- Mg4IrCu (space group I422), at 2.5 GPa: r2SCAN lowest zone-center optical phonon frequency (negative if imaginary) 100.3 cm^-1